Simulation summary

- 1L-BN/1L-antimonene: HSE06 with r2SCAN's spin-orbit shift theoretical energy gap of antimonene 1.47 eV, theoretical energy gap of BN 5.65 eV
- 1L-CaI2/1L-WTe2: HSE06 with r2SCAN's spin-orbit shift theoretical energy gap of WTe2 1.14 eV, theoretical energy gap of CaI2 4.65 eV
- 1L-MoS2/1L-GaSe: HSE06 with r2SCAN's spin-orbit shift theoretical energy gap of GaSe 2.98 eV, theoretical energy gap of MoS2 2.07 eV
- 1L-SnS2/1L-WS2: HSE06 with r2SCAN's spin-orbit shift theoretical energy gap of WS2 2.04 eV, theoretical energy gap of SnS2 2.46 eV